DFT results

With PBEsol on HSE06 geometries, we obtain for Ir<sub>Ge</sub> in argutite (GeO<sub>2</sub>) (charge +1, spin 1, about D2h symmetry, nucleus: Ge with 6 O at 1.87 to 1.95 Å, 3.47 Å from the atom with the most spin, mean of 4 alike) a germanium-73 quadrupole coupling constant (QCC) of 17.4 MHz and a net spin within the atom's Voronoi cell of -0.001 electrons.